* HfO2 (polar orthorhombic, Pca2_1) co-doped with La on 3.12% and Gd on 3.12% of cation sites, with charge-compensating vacancies on 1.56% of the O sublattice, stress-free, one Hf30LaGdO63 SQS, homogeneous ferroelectric reversal along the tetragonal-mediated path: HSE06 on r²SCAN+rVV10 geometries (remark: not checked against measurements; the tetragonal structure is distorted) energy barrier for polarization reversal 58.5 meV per formula unit
* polar orthorhombic (Pca21) ZrO2, (111) film at +2% biaxial strain, uniform polarization reversal with the polar and spacer layers swapping roles: DFT-r2SCAN (remark: not checked against measurements; another path to the same state is lower) energy barrier for polarization reversal 54.2 meV per formula unit
* polar orthorhombic (Pca21) ZrO2 with Al on 3.12% of the cation sites and Ta on 3.12% of the cation sites, stress-free, one quasi-random Zr30AlTaO64 cell, lowest unconstrained path found for polarization reversal in 32 formula units: DFT (LDA) (remark: not checked against measurements) energy barrier for polarization reversal 20.4 meV per formula unit
* ZnO (wurtzite), Ca content 8.33% of cation sites, fully relaxed, one Zn44Ca4O48 SQS, uniform switching through the layered hexagonal (P6_3/mmc) structure: HSE06 on r²SCAN+rVV10 geometries (remark: not checked against measurements) energy barrier for polarization reversal 115.6 meV per formula unit
* wurtzite GaN with Sc on 41.7% of the cation sites, (0001) film at -2% biaxial strain, one quasi-random Ga28Sc20N48 cell, lowest unconstrained path found for polarization reversal in 48 formula units: DFT-PBEsol (remark: not checked against measurements) energy barrier for polarization reversal 71.8 meV per formula unit
* ZrO2:Sn (Pca2₁, Sn on 12.5% of cation sites), σ = 0, Zr28Sn4O64 SQS (one configuration), homogeneous P reversal through Pbcm, O anions traversing the metal planes: DFT-PBEsol (remark: not checked against measurements) energy barrier for polarization reversal 134.3 meV per formula unit, energy of the switched state relative to the initial state, with the dopant sites unchanged 0.3 meV per formula unit, spontaneous polarisation along c, taken as half the switched charge 70.8 μC cm⁻²
* wurtzite AlN with Ga on 8.33% of the cation sites, stress-free, one quasi-random Al44Ga4N48 cell, lowest unconstrained path found for polarization reversal in 48 formula units: HSE06 on r²SCAN+rVV10 geometries (remark: not checked against measurements) energy barrier for polarization reversal 90.8 meV per formula unit
* wurtzite Ga0.75Sc0.25N with Y on 2.08% of the cation sites, stress-free, one quasi-random Ga35Sc12YN48 cell, lowest unconstrained path found for polarization reversal in 48 formula units: DFT-PBEsol (remark: not checked against measurements) energy barrier for polarization reversal 87.1 meV per formula unit